First-principles data

Calculations on Al₂GaIn₂Sb₅ in R3m, no. 160 (P = 2 GPa) with HSE12 yield a calculated E_g of 0.9 eV.